Compound  Symmetry  Method  Remark  Pugh ratio (K/G)  Longitudinal sound velocity [km/s]  Shear wave velocity [km/s]  Mean sound velocity vm [km/s]  Debye temperature [K]  Minimum lattice thermal conductivity [W/mK]
Mg2AuZn  P21/m  DFT (r2SCAN)  metallic, and in good metals electrons carry most of the heat  2.02  3.89  2.12  2.37  269  0.66